Computed values

GaAlO3 (R3) by MACE-MPA-0+D3(BJ) (machine-learned potential) -> relative energy taking the R32 atomic ordering with 71% unlike-species pairs as zero -2.414 meV atom⁻¹